Computed values

When interstitially incorporated Cu in amorphous W₄N (relaxed from the largest voids, mean over sites) is calculated with RPBE on r2SCAN geometries (remark: not checked against measurements; a learned potential made the glass; the glass settled further at some sites), the solution energy referenced to bulk Cu is 1.24 eV.
We ran DFT (r2SCAN) on substitutional Mo on the Ti site (Mo_Ti) in Ti₂AlC (P6₃/mmc) (remark: not checked against measurements) and found that its heat of solution of molybdenum (references: bulk Mo and bulk Ti) is 0.75 eV.
We ran rev-vdW-DF2 on r2SCAN+rVV10 geometries on one N2 molecule in amorphous sp²-bonded BN (at one cell's lowest site, centred 3.23 Å from the nearest atom of the undisturbed glass, closest contact N to B 3.07 Å) (remark: not checked against measurements; the glass is a bond-switching model; for the intact gas, which may also react with the glass) and found that its dissolution energy (referenced to the free gas, negative if favorable) is -0.38 eV.
When He at a vacancy trap site in Ni (Fm3̄m) (ferromagnetic, He next to 12 Ni, including the vacancy's formation, He taken from He gas) is calculated with RPBE (remark: not checked against measurements), the solution energy without ZPE correction is 3.29 eV and the heat of solution with zero-point correction is 3.37 eV.
We ran r2SCAN+rVV10 on one NH3 molecule in a-Si:H with C_H = 10 at.% (simulation cell: H₁₂Si₁₀₈) (at one cell's lowest site, centred 2.73 Å from the nearest atom of the undisturbed glass, closest contact H to H 1.85 Å) (remark: not checked against measurements; a learned potential made the glass; bonds of the glass change) and found that its dissolution energy (referenced to the free gas, negative if favorable) is -1.26 eV and its E_sol(with ZPE) − E_sol(without ZPE) is 0.13 eV.
We ran PBEsol on r2SCAN geometries on substitutional Cu on the O site (Cu_O) in IrO₂ (P4₂/mnm) (remark: not checked against measurements; a structure wasn't relaxed in its final electronic state) and found that its solution energy of Cu relative to bulk Cu and O₂ is 4.96 eV.
When an extra Ni atom in hydrogenated amorphous silicon carbonitride (SiCN:H) with 39% H (charge +2, Fermi level at mid-gap, mean over cells' lowest sites) is calculated with HSE06 on r2SCAN geometries (remark: not checked against measurements; the glass is a bond-switching model; the glass settled further in some cells), the solution energy (atomic Ni reference) is -0.17 eV.
We ran rev-vdW-DF2 on r2SCAN+rVV10 geometries on one Ne atom in a-C:H network whose H atomic fraction is 36% (represented by C₉₆H₅₄) (at one cell's lowest site, centred 2.69 Å from the nearest atom of the undisturbed glass, closest contact Ne to H 2.70 Å) (remark: not checked against measurements; the glass is a bond-switching model) and found that its dissolution energy (referenced to the free gas, negative if favorable) is -0.12 eV.
We ran HSE06 on r2SCAN geometries on an interstitial metal atom, Ir, in a-SiN:H with hydrogen concentration of 20 at.% (charge +2, Fermi level at mid-gap, mean over cells' lowest sites) (remark: not checked against measurements; the glass is a bond-switching model; charge or spin leaves the guest in some cells; the glass settled further in some cells; this method may prefer other sites) and found that its solution energy (atomic Ir reference) is -2.60 eV.
When Cl at an interstitial site (Clᵢ) in TiN (Fm3̄m) (most stable site, Cl taken from Cl2 gas) is calculated with RPBE on rescaled r2SCAN geometries (remark: not checked against measurements; the small cell strains the interstitial, raising its energy), the solution energy without ZPE correction is 8.20 eV and the energy of dissolution (r2SCAN ZPVE included) is 8.25 eV.
We ran r2SCAN on r2SCAN+rVV10 geometries on one Ar atom in SiOₓ (amorphous, x = 1.75, cell formula Si₄₀O₇₀) (at one cell's lowest site, centred 3.17 Å from the nearest atom of the undisturbed glass, closest contact Ar to O 3.24 Å) (remark: not checked against measurements; the glass is a bond-switching model) and found that its dissolution energy (referenced to the free gas, negative if favorable) is -0.06 eV.
We ran RPBE on r2SCAN geometries on an extra Ru atom in amorphous Cu50Zr50 (relaxed from the largest voids, mean over sites) (remark: not checked against measurements; a learned potential made the glass) and found that its solution energy referenced to bulk Ru is -0.52 eV.